With PBEsol on HSE06 geometries, we obtain for substitutional molybdenum on the gallium site in monoclinic Ga2O3 (charge +1, spin 1, on the Ga site with 6 O at a mean 2.00 Å, about C1 symmetry, nucleus: Ga with 6 O at 1.92 to 2.12 Å, 3.12 Å from the atom with the most spin) (remark: the isotropic part lacks core polarization) a gallium-69 contact hyperfine constant of 107 MHz and an axial hyperfine coupling constant b of ⁶⁹Ga (with A∥ = a + 2b) of 1.51 MHz.